First-principles data

Calculations on I23 Bi12SiO20(110) on P-4m2 AlGaAs2(112) [zincblende (110)] with r2SCAN+rVV10 with HSE06 band edges (remark: this method missed its lab check) yield a conduction band offset of Bi₁₂SiO₂₀ with respect to AlGaAs₂ of -0.58 eV. With r²SCAN, we obtain for the 197Au Mössbauer spectrum of MgAu3 [P63/mmc] a QS(Au) of -0.75 mm/s, a principal EFG component V_zz at the Au site of -6.37 ×10²¹ V/m² and an Au-site field-gradient asymmetry parameter of 0.86. With r2SCAN+rVV10 shifted to the HSE06 gap, we obtain for Tl2CuHgBr6 [C2/m] an absorption coefficient at 589 nm from direct transitions of 12 per μm. With r²SCAN, we obtain for a neutral Gd vacancy in BaGd2O4 [Pnma] (site 4c at 0.08 0.25 0.39, Gd-rich) a formation energy of 12.26 eV. Calculations on Co₂AlB₂ [Cmmm] with r²SCAN yield a lowest volume plasmon energy E_p of 15.16 eV. With r²SCAN, we obtain for BaZn₂(BO₃)₂ [P2₁2₁2₁] (T = 300 K) an intragranular κ_lat along the a axis (grain size 100 nm) of 1.0 W/mK, a single-grain lattice thermal conductivity κ_l (b axis, 100 nm grain) of 0.87 W/mK and a κ_L along c in a single 100 nm grain of 0.94 W/mK. Calculations on MnNi14As [P4/mmm] with r2SCAN+SOC yield a magneto-crystalline anisotropy energy density K_MCA of -0.14 MJ/m³ and a magnetocrystalline anisotropy energy of -0.010 meV per magnetic atom. Calculations on Ti₃Ta₃Sn₂ [Pmm2] with r²SCAN yield a Curie point of 218 K, a mean-field estimate of the ordering temperature of 364 K and a Weiss temperature θ_W of 362 K. With r²SCAN, we obtain for FeRh₂Pt [I4̄m2] a principal EFG component V_zz at the Pt site of 1.54 ×10²¹ V/m² and a Pt-site field-gradient asymmetry parameter of 0.00. With HSE06, we obtain for Cu₃NiO₆ [Cmmm] a max. abs. magnetic moment per Cu atom (within atomic spheres) of 1.09 Bohr magnetons, a max. abs. magnetic moment per Ni atom (within atomic spheres) of 1.08 Bohr magnetons and a max. abs. magnetic moment per O atom (within atomic spheres) of 0.39 Bohr magnetons. Calculations on the 197Au Mössbauer spectrum of RhAuZn2 [P4/mmm] with r²SCAN yield a QS(Au) of -2.05 mm/s, a principal EFG component V_zz at the Au site of -19.3 ×10²¹ V/m² and an Au-site field-gradient asymmetry parameter of 0.00. Calculations on ScCoZn [P6̄2m] with r2SCAN+SOC yield a local orbital moment on Sc for spin quantisation along the a axis of -0.005 Bohr magnetons.